Simulation summary

PBEsol gives Pd₄S₅Se₃ [R3] (remark: doubtful: it includes the strain energy of another functional's geometry) a mixing enthalpy with respect to Pa3̄ PdSe₂ and Pa3̄ PdS₂ of 24.25 meV/atom.